First-principles data

tetragonal LiHg$_2$Si$_2$ [P4/mbm, No. 127]
functional: PW91
computed band gap: 0.00 eV

B6N5P [P-6m2]
functional: r2SCAN+D3(BJ)
computed band gap: 0.47 eV